First-principles data

| compound | space group | case | method | remark | net magnetic moment μ [μB/atom] | expt. |
|---|---|---|---|---|---|---|
| LiPd₂Ni₉ | P3̄m1 | in the unit cell of LiPd₂Cu₉ | DFT (r2SCAN) | - | 0.6 | - |
| Mn2FeZn | P4/mmm | - | hybrid DFT (HSE06) | doubtful: it relaxed to a cell whose proportions differ from the given one's by over 8% | 2.7 | - |
| K₂FeGeTe₄ | I4̄2m | +0.5% uniaxial deformation along [001] | mTASK | - | 0.5 | - |
| Mn2Fe2Ni | I4mm | +1% uniaxial strain along [001] | DFT (PBEsol) | doubtful | 0.8 | - |
| antiperovskite Mn3SnN | Pm-3m | - | MS0 | - | 2.1 | saturation moment per atom = 0.396 μB (perovskite, ferromagnetic, per Mn atom) |
| TiAgF6 | P-1 | +1.5% biaxial strain in the (001) plane | MVS | - | 0.1 | - |
| FeCuZn6 | P4/mmm | - | DFT (LDA) | not the ground state | 0.2 | - |
| Pb2VO4 | I4/mmm | - | rMS-RPBEl | - | 0.1 | - |
| cesium hexafluoroosmate(V) | R3̄ | - | MS0 | - | 0.4 | - |
| Gd₃ScO | Pm3̄m | external pressure of 3 GPa | hybrid DFT (HSE06) | not the ground state | 4.9 | - |
| La2Mn2O3S2 | I4/mmm | on the lattice of La2Fe2O3S2 | DFT (PBEsol) | - | 0.8 | - |
| TiWCrC₃ | P3m1 | in the unit cell of TiWTaC₃ | DFT (r2SCAN) | - | 0.4 | - |
| ilmenite-type sodium manganese trichloride | - | ε_biax = +3% in the (112̄0) plane | optB86b-vdW | - | 1.0 | - |
| VNiIrPt | Pmmm | - | PBEsol+SOC | - | 0.1 | - |
| Mn₃Pt₂ | P4/mmm | in the unit cell of Mn₃Ni₂ | DFT (r2SCAN) | doubtful: it relaxed to a cell whose proportions differ from the given one's by over 8% | 2.1 | - |
| ErMnFe₄ | F4̄3m | - | hybrid DFT (HSE06) | - | 2.8 | - |
| HfCrPt₄ | Pmmm | in the unit cell of HfMoPt₄ | WC | - | 0.3 | - |
| V3CrRu4 | Im-3m | - | WC | - | 0.4 | - |
| BaMnGe | P4/nmm | (100) in-plane biaxial strain of -3%, no out-of-plane cell relaxation | DFT (r2SCAN) | - | 1.3 | - |
| antiperovskite Mn4N | Pm-3m | - | r2SCAN+rVV10 | - | 2.8 | saturation moment per atom = 0.24 μB (net moment per unit cell of Mn4N) |
| RuCo₂Ga | Fm3̄m | - | WC | - | 1.1 | - |
| LiLa₂RuO₆ | P2₁/c | - | AM05 | not the ground state | 0.3 | - |
| Gd2Si2O7 | C2/m | at 20 GPa | PBEsol+U | - | 1.3 | - |
| MnPt2Ga | Fm-3m | - | hybrid DFT (HSE06) | - | 1.1 | - |
| PdNO₂F₆ | Cmmm | external pressure of 1.5 GPa | SCAN+rVV10 | - | 0.1 | - |
| ScFeB₂O₆ | R3̄ | - | LDA+U | not the ground state | 0.5 | - |
| CoMn₇ | Fm3̄m | in the unit cell of CoNi₇ | BLYP | - | 0.0 | - |
| europium oxychloride | R3̄m | - | LDA (VWN) | - | 2.0 | - |
| Gd₃TiO | P4̄m2 | - | DFT (r2SCAN) | - | 0.3 | - |
| ZrNi2Sn | Fm-3m | on the lattice of NbNi2Sn | LAK | - | 0.0 | - |
| ordered Co₂Ge₀.₅Si₀.₅ | P4/mmm | in the unit cell of Pt₄GeSi | MS0 | - | 0.9 | - |
| LaCo₃Pd₂ | Cmmm | -3% uniaxial deformation along [010] | r2SCAN+SOC | - | 0.8 | - |